First-principles data

NbMoAuAl₅ (#25)
functional: r2SCAN
Debye temperature from elastic constants: 488.0 K

LaRuC₂ (#76)
functional: PET-OMAD-S (machine-learned potential)
Debye temperature from elastic constants: 322.6 K

Ti₃SnN (#63)
functional: r2SCAN
Debye temperature from elastic constants: 453.2 K

Pt3Cu3Ga2 (Pmmm), on the lattice of Ag3Cu3Ga2
functional: PBEsol
Debye temperature from elastic constants: 271.9 K

ScIrCoSn (#216)
functional: PBEsol
Debye temperature from elastic constants: 341.3 K

Na2GeN2 (C2/m)
functional: PBEsol
Debye temperature from elastic constants: 287.8 K

RhPt₅ (#65)
functional: PBEsol
Debye temperature from elastic constants: 281.7 K

HfZr₂Ni₄Ge₂Si₂ (#71)
functional: r2SCAN
Debye temperature from elastic constants: 489.2 K

Ru4NiGe5 (C2/m)
functional: PBEsol
Debye temperature from elastic constants: 275.4 K

Hf₄C₃N (#65)
functional: r2SCAN
Debye temperature from elastic constants: 573.0 K

V₂TaC₂ (#15)
functional: r2SCAN
Debye temperature from elastic constants: 561.3 K

ZrCo₃Ge₂Si₂ (#6)
functional: HSE06
remark: doubtful: it relaxed to a cell whose proportions differ from the given one's by over 8%
Debye temperature from elastic constants: 386.6 K

Pd₇Co (#139)
functional: MACE-MPA-0 (machine-learned potential)
remark: not the ground state
Debye temperature from elastic constants: 312.0 K

ordered LuTa₀.₅Nb₀.₅N₂O (#6)
functional: PBEsol
Debye temperature from elastic constants: 334.4 K

Sr2Pd2Ag (C2/c)
functional: PBEsol
Debye temperature from elastic constants: 209.8 K

WRu₆Si₅ (#65)
functional: PBEsol
Debye temperature from elastic constants: 431.9 K

Zr2BN (Cmcm)
functional: r2SCAN
Debye temperature from elastic constants: 618.5 K

NbRhNi₂ (#123)
functional: r2SCAN
Debye temperature from elastic constants: 482.7 K

TiWV₂C₄ (#12)
functional: r2SCAN
Debye temperature from elastic constants: 811.4 K

Ca₃PbH₂ (#63)
functional: HISS
Debye temperature from elastic constants: 302.7 K

TiTaIrCo₅ (#25)
functional: r2SCAN
Debye temperature from elastic constants: 499.7 K

Ti₃Nb₂Mo₂ (#12)
functional: PBEsol
Debye temperature from elastic constants: 289.9 K

CaLaPt2Si4 (Amm2)
functional: r2SCAN
Debye temperature from elastic constants: 334.1 K

Sr₃Mg₂Ag₂Sb₄ (#164)
functional: r2SCAN
Debye temperature from elastic constants: 255.9 K

ordered Ba₀.₂₅Ca₀.₇₅O (#65)
functional: r2SCAN
Debye temperature from elastic constants: 498.9 K

Mn3Co2IrSi6 (C2/m)
functional: r2SCAN
Debye temperature from elastic constants: 531.4 K

Nb₂Al (#139)
functional: r2SCAN
Debye temperature from elastic constants: 344.7 K

InBPAs (#31)
functional: MACE-MPA-0 (machine-learned potential)
Debye temperature from elastic constants: 295.6 K

Sr₅PbSe₆ (#162)
functional: GAM
Debye temperature from elastic constants: 226.2 K

ordered Hf₀.₅Ti₀.₅GeO₄ (#12), in the unit cell of HfSnGe₂O₈
functional: PBEsol
Debye temperature from elastic constants: 621.6 K

ReFe₂Si₃ (#65)
functional: r2SCAN
remark: doubtful
Debye temperature from elastic constants: 503.4 K

InBSbAs (Pmm2)
functional: PET-OMat-S (machine-learned potential)
Debye temperature from elastic constants: 217.7 K